With r2SCAN, we obtain for ZnS in F-43m, #216 (tensile loading in the [110] direction, uniaxial stress state) a d(Zn–S) of the most stretched bond at tensile strain ε = 0% of 2.335 angstrom, a d(Zn–S) of the most stretched bond at tensile strain ε = 1% of 2.341 angstrom, a d(Zn–S) of the most stretched bond at tensile strain ε = 2.5% of 2.350 angstrom, a d(Zn–S) of the most stretched bond at tensile strain ε = 5% of 2.367 angstrom, a d(Zn–S) of the most stretched bond at tensile strain ε = 7.5% of 2.387 angstrom and a d(Zn–S) of the most stretched bond at tensile strain ε = 10% of 2.409 angstrom.